Simulation summary

Formula; Symmetry; System; Functional; Remark; Result
NaBa3IrO6; R-3c; -; DFT-r2SCAN; -; "density 6.80 g/cm³; energy above competing phases -66 meV/atom; cohesive energy 5.10 eV/atom"
In24CrSi11S36; P1; -; r2SCAN+rVV10; -; "density 3.96 g/cm³; energy above competing phases 105 meV/atom; cohesive energy 3.78 eV/atom"
Pr2CoAl4Si2; I4/mmm; compare: mixture; LDA against the same mixture relaxed again; -; energy in LDA above the mixture of its competing phases 22 meV per atom
Cu2ZnSiTeS3; P1; -; TASK; -; calculated excess of the least direct gap over the band gap in TASK 0.00 eV
Mn13Al4Sb2Si2O28; C2/m; -; r2SCAN+U; the magnetic order is undecided; magnetic moment 0.10 μB per atom
Y6Sb5Te; C2/m; (10-1) surface; r2SCAN+rVV10; -; work function 3.67 eV
AcAlO3; Pm-3m; (211) surface; r2SCAN+rVV10; about 1.2 eV less on a face of like energy; "semilocal electron affinity 1.75 eV; semilocal ionisation energy 6.43 eV"
TeO3; R-3c; (21-31) slab; band alignment (HSE06, as a correction to r2SCAN); -; "barrier for electrons from cubic SiC by HSE06 -1.17 eV; barrier for holes from cubic SiC by HSE06 1.96 eV; limiting barrier from cubic SiC by HSE06 at the most stable face -1.17 eV"